DFT results

Within rev-vdW-DF2//r2SCAN+rVV10, the reaction O-[C3H9Si]* + MoCl5 → O-MoCl4* + [C3H9Si]Cl at a full inhibitor layer of (dimethylamino)trimethylsilane (bound by SiMe3(NMe2) + H* → SiC3H9* + C2H7N; 2.8 per nm²), less one molecule per cell, on a-SiO₂ with a surface OH coverage of 4.1 per nm² (1.45 nm² cell) (remark: not checked against measurements; an unconfirmed saddle; one patch of a glass that a learned potential made; the slab has a lower form) is found to have an ETS relative to the separated reactants of 1.33 eV and a reaction barrier from the adsorbed state of 1.91 eV.